HfSnO4 [Cmmm], at 8 GPa / r²SCAN (remark: doubtful) / enthalpy with the I41/a phase taken as zero: -18.82 meV atom⁻¹